First-principles data

[DFT-r2SCAN] bixbyite In2O3 [Ia-3], As on O's site, charge +1, atom: In with 4 O at 2.08 to 2.18 Å and 1 As at 2.40 Å, 2.4 Å from the defect: ground-state Bader charge of In = 1.62 e, change in In Bader charge relative to the perfect crystal = -0.31 e